Relaxed structures from a DFT study of Mn substituting for Si at the Σ3 (112)[1-10] symmetric tilt grain boundary in fluorite CoSi2

They can include metastable forms and reference structures, such as a clean host or a free molecule. Learned potentials proposed many of the starting structures, and made any amorphous part.

A bicrystal and its third vector (Co66MnSi131, net moment 4.2 μB), relaxed in r2SCAN:
198
Lattice="11.276 0 0 0 9.2068 -0.0129 0 -0.0339 24.142" pbc="T T T"
Si 0.939 2.672 0.965
Si 4.698 2.672 0.965
Si 8.456 2.668 0.964
Co 0.94 4.947 1.148
Co 4.697 4.947 1.148
Co 8.456 4.943 1.148
Si 0.939 7.259 1.173
Si 4.698 7.259 1.173
Si 8.456 7.255 1.173
Co 2.818 1.86 1.996
Co 6.577 1.857 1.996
Co 10.335 1.857 1.996
Si 2.818 8.73 2.095
Si 6.577 8.726 2.092
Si 10.335 8.726 2.092
Si 2.818 4.184 2.21
Si 6.576 4.182 2.209
Si 10.337 4.182 2.209
Si 0.939 1.135 3.181
Si 4.697 1.135 3.181
Si 8.456 1.134 3.183
Co 0.939 8.057 3.247
Co 4.697 8.057 3.247
Co 8.456 8.055 3.246
Si 0.94 5.718 3.273
Si 4.697 5.718 3.273
Si 8.456 5.718 3.272
Si 6.577 2.625 4.248
Si 10.335 2.625 4.248
Si 2.818 2.624 4.251
Co 6.576 4.942 4.349
Co 10.337 4.942 4.349
Si 2.818 7.251 4.347
Si 6.577 7.254 4.348
Si 10.336 7.254 4.348
Co 2.818 4.94 4.353
Co 0.938 1.875 5.338
Co 4.699 1.875 5.338
Co 8.456 1.877 5.34
Si 0.939 4.18 5.423
Si 4.698 4.18 5.423
Si 8.456 4.181 5.416
Si 0.942 8.777 5.424
Si 4.695 8.777 5.424
Si 8.456 8.777 5.421
Si 2.818 1.111 6.437
Si 6.577 1.113 6.433
Si 10.336 1.113 6.433
Si 2.818 5.707 6.523
Si 6.573 5.715 6.513
Si 10.339 5.715 6.513
Co 2.818 8.005 6.521
Co 6.576 8.013 6.522
Co 10.336 8.013 6.522
Si 0.936 2.651 7.516
Si 4.7 2.651 7.516
Si 8.456 2.653 7.516
Co 0.94 4.956 7.609
Co 4.697 4.956 7.609
Co 8.456 4.956 7.599
Si 8.456 7.25 7.617
Si 0.938 7.251 7.622
Si 4.698 7.251 7.623
Co 2.818 1.871 8.582
Co 6.581 1.876 8.599
Co 10.331 1.876 8.599
Si 2.818 4.156 8.723
Si 6.577 4.162 8.661
Si 10.336 4.162 8.661
Si 2.818 8.782 8.656
Si 6.575 8.779 8.658
Si 10.337 8.779 8.658
Si 0.961 1.143 9.64
Si 4.675 1.143 9.64
Si 8.456 1.094 9.613
Si 8.456 5.622 9.763
Si 0.937 5.653 9.764
Si 4.699 5.653 9.764
Co 8.456 8.029 9.854
Co 0.924 8.057 9.857
Co 4.713 8.057 9.857
Si 6.58 7.133 10.702
Si 10.332 7.133 10.702
Si 2.818 7.209 10.71
Si 6.599 2.474 10.779
Si 10.314 2.475 10.779
Mn 2.818 2.525 10.898
Co 6.581 4.844 10.876
Co 10.331 4.844 10.876
Co 2.818 4.989 10.89
Co 0.823 1.366 11.947
Co 4.814 1.366 11.947
Co 8.456 1.441 11.915
Si 0.91 3.833 11.897
Si 4.726 3.833 11.897
Si 8.456 3.846 11.93
Si 0.921 8.252 12.101
Si 4.714 8.252 12.101
Si 8.456 8.266 12.084
Si 2.818 6.43 13.041
Si 6.575 6.48 13.041
Si 10.337 6.48 13.041
Co 2.818 4.125 13.132
Si 2.818 1.8 13.187
Co 6.579 4.212 13.223
Co 10.334 4.212 13.223
Si 6.602 1.905 13.259
Si 10.31 1.905 13.259
Co 0.946 7.267 14.088
Co 4.69 7.267 14.088
Co 8.456 7.299 14.076
Si 0.917 0.4 14.187
Si 4.72 0.4 14.187
Si 8.456 0.425 14.176
Si 0.964 4.941 14.258
Si 4.672 4.941 14.258
Si 8.456 4.973 14.287
Co 2.818 1.083 15.296
Co 6.587 1.096 15.334
Co 10.325 1.096 15.334
Si 2.818 3.407 15.296
Si 6.578 3.43 15.345
Si 10.335 3.43 15.345
Si 2.818 7.998 15.264
Si 6.572 8.009 15.265
Si 10.341 8.009 15.265
Si 0.943 6.504 16.326
Si 4.694 6.504 16.326
Si 8.456 6.52 16.326
Si 0.943 1.881 16.413
Si 4.693 1.881 16.413
Si 8.456 1.896 16.433
Co 0.95 4.19 16.407
Co 4.686 4.19 16.407
Co 8.456 4.206 16.427
Co 2.818 7.253 17.426
Co 6.574 7.255 17.423
Co 10.339 7.255 17.423
Si 2.818 0.354 17.475
Si 6.576 0.355 17.495
Si 10.336 0.355 17.495
Si 2.818 4.951 17.487
Si 6.566 4.953 17.489
Si 10.346 4.953 17.489
Si 0.942 8.022 18.512
Si 4.695 8.022 18.512
Si 8.456 8.021 18.513
Co 0.943 1.119 18.587
Co 4.693 1.119 18.587
Co 8.456 1.119 18.596
Si 0.942 3.42 18.574
Si 4.695 3.42 18.574
Si 8.456 3.421 18.586
Si 2.818 6.483 19.601
Si 6.576 6.485 19.601
Si 10.337 6.485 19.601
Si 2.818 1.889 19.677
Si 6.573 1.887 19.677
Si 10.339 1.887 19.677
Co 2.818 4.181 19.673
Co 6.574 4.179 19.672
Co 10.339 4.179 19.672
Si 0.941 0.363 20.726
Si 4.696 0.363 20.726
Si 8.456 0.362 20.731
Si 0.94 4.968 20.733
Si 4.697 4.968 20.733
Si 8.456 4.968 20.731
Co 0.939 7.261 20.687
Co 4.697 7.261 20.687
Co 8.456 7.26 20.684
Si 2.818 8.035 21.712
Si 6.578 8.033 21.712
Si 10.335 8.033 21.712
Si 2.818 3.508 21.834
Si 6.576 3.508 21.833
Si 10.337 3.508 21.833
Co 2.818 1.109 21.91
Co 6.576 1.107 21.91
Co 10.337 1.107 21.91
Si 0.939 1.989 22.765
Si 4.697 1.989 22.765
Si 8.456 1.989 22.764
Co 8.456 4.275 22.948
Si 0.939 6.646 22.859
Si 4.697 6.646 22.86
Si 8.456 6.646 22.857
Co 0.939 4.277 22.95
Co 4.698 4.277 22.95
Si 2.818 5.255 23.993
Si 6.578 5.254 23.993
Si 10.335 5.254 23.993
Co 2.818 7.643 24.004
Co 6.577 7.639 24.002
Co 10.336 7.639 24.002
Si 2.818 0.824 24.138
Si 6.577 0.823 24.137
Si 10.336 0.823 24.137
